RPBE run on Cl diffusion along the Σ7 (321)[-111] symmetric tilt grain boundary in bcc Mo (remark: the same calculation in r2SCAN missed its lab check) finished: vacancy-mediated migration barrier of substitutional Cl on Mo sites along [-111], as an Cl–vacancy pair = 1.99 eV, vacancy-mediated migration barrier of substitutional Cl on Mo sites along [1-45], as an Cl–vacancy pair = 2.14 eV, Cl interstitial(cy) migration barrier along [-111] = 0.58 eV, Cl interstitial(cy) migration barrier along [1-45] = 2.87 eV